QSGW with the vertex gives Ba$_3$P$_4$ (Fdd2) an E$_g$ (QSGW with vertex corrections) of 1.39 eV and a lowest direct QP bandgap (QSGW incl. vertex correction) of 1.39 eV.

r²SCAN predicts that ScIn (P4/mmm) has a compression modulus of 72 GPa.

r²SCAN predicts that dilute-limit Re incorporation in Ti$_4$MoC$_5$ (R$\bar{3}$m) has an E$_{sol}$(Re) of 0.35 eV, an enthalpy of solution of Re at saturation of 0.48 eV and a ΔV per Re atom of -1.6 Å³.

r²SCAN predicts that the (10$\bar{2}$) facet of La$_6$Ir$_3$Pd (P2$_1$/m) has a surface energy σ of 0.54 J m-2.

r2SCANh predicts that Ca$_3$Pd$_2$Sn$_2$ (Pbcm) has a formation energy per atom of -0.88 eV/atom.

the study of doping limits (r2SCAN, against HSE06's band edges) gives potassium niobium oxide (KNbO$_3$) (Amm2) an upper limit of the Fermi level under n-type doping, measured down from the CBM of -1.09 eV and a p-type Fermi level limit above E$_v$ of 1.17 eV.

In the lab, LaFeO3 (orthorhombic perovskite, Pnma) shows a saturation moment per atom of 0.0088 μB (single crystal, in a saturating field, weak ferromagnetic moment of canted antiferromagnet). HSE06 gives rhombohedral lanthanum orthoferrite a magnetic moment of 0.00 μB/atom.

r2SCAN+rVV10 predicts that Nb$_6$Pd$_7$Al$_{16}$ (Fm$\bar{3}$m) has an atomic volume of 15.3 A^3/atom.